Simulation summary

Calculations on TaO (P4/nmm) (+1.2% uniaxial strain along [001]) with PBEsol yield a density of states within about 0.2 eV of the Fermi level of 0.616 states/eV per atom, a mean Fermi velocity of 4.156 10⁵ m/s, an energy relative to the unstrained cell of 1.224 meV/atom and a uniaxial stress, positive in tension of 2.435 GPa. Calculations on Sc2GeSb2Te7 (P-3m1) (+2% biaxial strain in the (0001) plane, other dimensions held) with HSE06 yield a theoretical smallest direct gap of 0.910 eV.